DFT results

| compound | symmetry | case | method | remark | result |
|---|---|---|---|---|---|
| IGZO (InGaZnO4) | P2/m, no. 10 | W_In-V_Zn, with its cations ordered, on the In site with 6 O neighbours at a mean 2.19 Å, net spin 0 μB at charge +1 and 1 μB at charge 0 | DD-r2SCAN | such barriers missed their lab check, and real ones can be far lower | classical electron capture barrier at charge +1 from the configuration coordinate diagram 0.00 eV; ΔE_b for e⁻ capture (Marcus), initial charge state +1 0.00 eV; ΔE_b for hole capture, q = 0 (classical, from potential energy curves along the configuration coordinate) 1.52 eV; Marcus-theory energy barrier to hole capture, initial charge 0 1.28 eV |
| α-cristobalite SiO2(101) with 4.9 single silanols per nm² | - | reaction O-GaMe2* + iPrOH → O-GaMe(OiPr)* + CH4 (co-reactant's ligand exchange; following O-H* + GaMe3 → O-GaMe2* + CH4; the grafted Ga is bonded to one O and one OH of the surface), 1.63 nm² cell | rev-vdW-DF2//r2SCAN+rVV10 | not checked against measurements | reactant E_ad (negative for exothermic adsorption) -0.95 eV; ΔE_rxn (separated reactants → separated products) -0.89 eV; ΔE from infinitely separated reactants to infinitely separated products for the best of the sites tested -1.23 eV; reaction energy from isolated reactants to adsorbed products (before desorption) -0.86 eV; ΔE for desorption of the volatile product -0.02 eV |
| near-interface Ga dangling bond with three N back-bonds at SiO2 on both polar faces of Al0.25Ga0.75N | - | 0.6 Å into the Al0.25Ga0.75N from interface 1, the metal face, (0001), of Al0.25Ga0.75N against SiO2, total charge 0, reaction: among the atoms of Ga-H + HF, a step that breaks Ga-H and O-H and forms Al-F, Ga-O, Ga-O and H-H | HISS | one path at one site in one model; may include a change elsewhere in the stack; not checked against measurements | reactant-state energy measured from the neutral passivated site and a gas-phase HF molecule at infinite separation -1.30 eV; energy of the final configuration relative to an isolated uncharged passivated centre and one HF molecule in vacuum -0.54 eV |
| the reaction IrCl(CO)3* → Ir(CO)3* + Cl* on Ir(111) precovered with 5.8 CO per nm² | - | 1.03 nm² cell | r2SCAN+rVV10//rev-vdW-DF2 | the same calculation in rev-vdW-DF2 missed its lab check on clean surfaces' barriers; the layer rearranges into a higher form than its reference, and a lower one may exist | intrinsic activation energy of the surface step, from the adsorbed reactant 0.25 eV; transition-state energy referenced to the vapour-phase reactant -2.84 eV; transition-state energy relative to that on the clean surface, both referenced to the gas phase 0.92 eV |